According to WC, Al5As6In2Sb (R3m) (remark: doubtful: it includes the strain energy of another functional's geometry) has a ΔE_f of -0.32 eV/atom.